Computed values

Crystal, Space group, Functional, ΔE_mix vs. I4/mmm Sr2As and I4/mmm Ca2As [meV atom⁻¹]
ordered Sr0.75Ca1.25As, C2, r2SCAN+D4, 45.19